At the PBEsol+DMFT level, MnGe in P213 (-1.5% uniaxial strain along [001]) shows a largest persistent d-electron local moment in the paramagnet of 1.207 Bohr magnetons, a largest unscreened (instantaneous) d-shell local moment of 2.257 Bohr magnetons and a mass enhancement m*/m of 2.629.
According to PBEsol+DMFT, Fe2Ru9Cu in P4/mmm has a largest persistent d-electron local moment in the paramagnet of 0.843 Bohr magnetons, a largest unscreened (instantaneous) d-shell local moment of 2.091 Bohr magnetons and a mass enhancement m*/m of 1.492.
At the PBEsol+DMFT level, monoclinic TiZrVTe6 in Cm, monoclinic ((001) in-plane biaxial strain of +1.6%) shows a largest persistent d-electron local moment in the paramagnet of 1.851 Bohr magnetons, a largest unscreened (instantaneous) d-shell local moment of 2.442 Bohr magnetons and a mass enhancement m*/m of 2.537.
According to PBEsol+DMFT, trigonal MoTiSiC3 in P3m1, trigonal has a largest persistent d-electron local moment in the paramagnet of 0.194 Bohr magnetons, a largest unscreened (instantaneous) d-shell local moment of 1.732 Bohr magnetons and a mass enhancement m*/m of 1.127.
According to PBEsol+DMFT, Pd3Al in Pm-3m has a largest persistent d-electron local moment in the paramagnet of 0.042 Bohr magnetons, a largest unscreened (instantaneous) d-shell local moment of 0.698 Bohr magnetons and a mass enhancement m*/m of 1.069.
According to PBEsol+DMFT, trigonal Mo4S5Se2Te in P3m1, trigonal has a largest persistent d-electron local moment in the paramagnet of 0.084 Bohr magnetons and a largest unscreened (instantaneous) d-shell local moment of 1.753 Bohr magnetons.
At the PBEsol+DMFT level, orthorhombic PdNi2B in Cmcm, orthorhombic shows a largest persistent d-electron local moment in the paramagnet of 0.086 Bohr magnetons, a largest unscreened (instantaneous) d-shell local moment of 1.033 Bohr magnetons and a mass enhancement m*/m of 1.374.
At the PBEsol+DMFT level, orthorhombic MnGeS3 in Cmcm, orthorhombic shows a largest persistent d-electron local moment in the paramagnet of 4.006 Bohr magnetons and a largest unscreened (instantaneous) d-shell local moment of 4.140 Bohr magnetons.